Simulation summary

Calculations on a (110) film of CeC2 (about 10 Å thick, with Sr for the outermost Ce) with r2SCAN yield a density of states within about 0.2 eV of the Fermi energy of 0.427 states/eV per atom, a spin polarization ratio near the Fermi energy of 52.25 % and a highest spin magnetic moment among all atomic sites of 0.762 Bohr magnetons.
Calculations on NbRh3Co3Al (space group Amm2, No. 38) with r2SCAN+rVV10 yield a density of states within about 0.4 eV of the Fermi energy of 0.964 states/eV per atom.
Calculations on a vanadium-for-scandium substitution in rocksalt ScS (1 in 16) with LDA yield a density of states within about 0.4 eV of the Fermi energy of 0.587 states/eV per atom, a spin polarization ratio near the Fermi energy of 6.71 %, a total magnetization of the cell of 2.583 Bohr magnetons and a highest spin magnetic moment among all atomic sites of 2.203 Bohr magnetons.
Calculations on Fe5Co2Ni (space group I4/mmm, No. 139) with AM05 yield a density of states within about 0.4 eV of the Fermi energy of 0.913 states/eV per atom, a spin polarization ratio near the Fermi energy of -56.84 % and a highest spin magnetic moment among all atomic sites of 2.641 Bohr magnetons.
Calculations on ordered AgInS0.5Te0.5Se (space group C2, No. 5) with HSE06 yield a computed bandgap of 1.1 eV.
Calculations on CuAl2-type AgIn2 with PBEsol yield a formation energy from the elements of -0.1 eV atom⁻¹.
Calculations on a sulfur-for-oxygen substitution (4-fold site) in La2ScPdO6 (space group C2/m, No. 12) (1 in 18) with HSE06 (remark: doubtful: the cell isn't fully relaxed) yield an energy of substitution of 2.0 eV.
Calculations on ordered HfS0.5Se1.5 (space group P2/m, No. 10) with r2SCAN yield a CBM effective mass of 0.48 m₀.